Simulation summary

We ran r2SCAN with a full core hole on an O atom (neighbours Ga at 1.82 Å (which has 4 O), Ga at 1.83 Å (4 O), Zn at 2.03 Å (4 O)) in amorphous Ga-Zn oxide (Ga:Zn = 2:1) (defect-free, quenched sample 3, 1 eV broadening, energy scale calibrated to ZnO's measured peak) (remark: such values missed their lab check; a learned potential made the glass) and found that its onset energy of the oxygen K-edge NEXAFS spectrum at the 0.25 Mb level is 532.52 eV, its O K-edge absorption centroid position in the 528–548 eV window is 538.79 eV, its oxygen K-edge absorption peak energy (1st of 4 peaks) is 533.9 eV, its O K-edge absorption peak energy (2nd of 4 peaks) is 536.0 eV, its energy of the 3rd of 4 peaks in the O K-edge XAS spectrum is 539.7 eV and its O K-edge NEXAFS peak position (4th of 4) is 544.7 eV.
When an O atom (neighbours Ga at 1.85 Å (which has 4 O), Zn at 1.99 Å (4 O), In at 2.04 Å (5 O)) in low-density a-InGaZnO₄ (ρ = 4.75 g/cm³) (quenched sample no. 6, free of defects, convolved with a 1 eV broadening function, energies calibrated on the observed peak of ZnO) is calculated with r2SCAN with half a core hole (remark: such values missed their lab check; a learned potential made the glass), the onset energy of the oxygen K-edge NEXAFS spectrum at the 0.25 Mb level is 531.78 eV, the O K-edge absorption centroid position in the 528–548 eV window is 538.83 eV, the oxygen K-edge absorption peak energy (1st of 3 peaks) is 535.4 eV, the O K-edge absorption peak energy (2nd of 3 peaks) is 538.3 eV and the energy of the 3rd of 3 peaks in the O K-edge XAS spectrum is 545.2 eV.